According to PBEsol ΔSCF on r2SCAN+rVV10 geometries, a surface O atom (bonded to 2 Al, and to Ga of the adsorbate; accepting an H bond from O; level with the adsorbate-free surface's top heavy atom) beside the adsorbed product of the step O-H* + GaMe3 → O-GaMe2* + CH4 on hydroxylated α-Al2O3 (0001) facet with bridge-bonded OH at a surface concentration of 15.3/nm² (θ = 0.73 nm⁻²) (remark: its lab check passed, but had no case like this; the product may have lower forms) has an O 1s binding energy (referenced to the vacuum level of the adsorbate-free surface, calibrated to one measured line) of 534.07 eV and a ΔBE(O 1s) vs. the substrate peak of -0.27 eV.